Simulation summary

r2SCAN gives Ta3GaN in Cmcm a modulus of rigidity of 108 GPa and an E-modulus of 283 GPa.

r2SCAN predicts that GaCr3S6 in I41/amd has a largest local moment of 2.68 Bohr magnetons, a net magnetization of 0.00 T and a FM stabilisation energy against the most favourable competing order of -3 meV per magnetic atom.

r2SCAN predicts that Ba2Ta2O7 in Cmcm, No. 63 has a Debye average elastic wave velocity (vm) of 3.18 km/s, a maximum sound velocity over all directions of 6.56 km/s, a minimum sound velocity over all directions of 2.16 km/s, an acoustic impedance Z (polycrystal) of 38.9 MRayl and a κ_min (Cahill, 300 K) of 0.91 W/mK.

AFQMC on cohesion (against r2SCAN) gives tetragonal CaTiO3 an auxiliary-field quantum Monte Carlo correction to the cohesive energy of -0.14 eV atom⁻¹.

an independent-particle absorption spectrum (r2SCAN+U, shifted to HSE06's gap) gives CaVO2 in R-3m, No. 166 (gap: HSE06, wavelength: 589, thickness: 500) a calculated absorption onset relative to the band gap of 0.08 eV, a real part of the complex refractive index at 589 nm of 2.21 and a birefringence at 589 nm of 0.104.

r2SCAN predicts that an Y3Ni2Ga7(131) slab in Cmmm, No. 65 (no spin) has a work function φ of 3.9 eV.

r2SCAN gives Ba2LuBiO6 in R-3, No. 148 a calculated energy band gap of 2.3 eV.

r2SCAN predicts that Sc4Ga2O9 in P2_1/c, No. 14 has a net magnetization of 0.0 μB/atom.

r2SCAN gives Fe3Co4Ga in Im-3m a density of 8.56 g/cc, an E_hull (compound itself excluded from the hull) of 20 meV atom⁻¹, a cohesive energy per atom of 4.69 eV atom⁻¹ and a total DOS at the Fermi energy of 0.18 per eV per atom.

r2SCAN gives Ta2Fe3Ga in P6_3/mmc, No. 194 a net magnetization of 0.0 μB/atom.

r2SCAN gives the (01-12) surface of delafossite YCuO2 in R-3m an E_surf of 0.8 J m-2.

r2SCAN+rVV10 predicts that MgCd2S3 in Cmc2_1, No. 36 has an atomic volume of 24 Å³/atom.

r2SCAN predicts that the (101) surface of Fe2Co in I4/mmm has an E_surf of 2.9 J m-2.

r2SCAN predicts that Zr2Co2In in P4/mbm, No. 127 has a net magnetization of 0.0 μB/atom.

HSE06 predicts that CuCr2O4 in I41/amd has a formation energy per atom of -1.9 eV atom⁻¹. As measured, CuCr2O4 (I41/amd) has a formation enthalpy of -1293.3 kJ/mol (tetragonal, 298 K).

r2SCAN gives the (11-20) surface of CdMnTe2 in R3m an ionization potential (IP) of 5.7 eV.

r2SCAN predicts that Mg6Ni16As7 in Fm-3m, No. 225 has a formation energy per atom of -0.3 eV atom⁻¹.

r2SCAN predicts that LiCuF2 in R-3m, No. 166 has a density of 4.35 g/cc, an E_hull (compound itself excluded from the hull) of 51 meV atom⁻¹ and a cohesive energy per atom of 4.03 eV atom⁻¹.

r2SCAN gives Sr2OF2 in P-3m1, No. 164 an atomic volume of 17 Å³/atom.

PBEsol gives a Pt2Si3(10-10) slab in P6_3/mmc, No. 194 a work function φ of 4.8 eV.

r2SCAN predicts that HfAl4C4 in P-3m1, No. 164 has a net magnetization of 0.0 μB/atom.

HSE06 predicts that Hg3Se2F2 in I2_13, No. 199 has a calculated min. direct gap of 2.94 eV and a calculated band gap in the presence of spin-orbit coupling of 2.88 eV.

derived from ABINIT (r2SCAN) and from the RPA on formation and cohesion (on r2SCAN's orbitals) gives CsCl-type YSb in Pm-3m a RPA–DFT formation energy discrepancy of 0.006 eV atom⁻¹.

r2SCAN predicts that MgB2O4 in C2/c, No. 15 has a formation energy per atom of -2.7 eV atom⁻¹.